Ni5B3 (P-1) was studied in r2SCAN meta-GGA, where its E_form equals -0.3 eV per atom.

Cu2Mn5LiKAs5 (P4/nmm) was studied in r2SCAN meta-GGA, where its mean atomic volume equals 19 Å³ per atom.

Os2RaO6 (P212121) was studied in r2SCAN meta-GGA, where its mean atomic volume equals 14 Å³ per atom.

Within HSE06, with r²SCAN's spin-orbit correction, In12P10S3 (Cmc21) is found to have a calculated band gap Eg in the photovoltaic cell of 1.64 eV.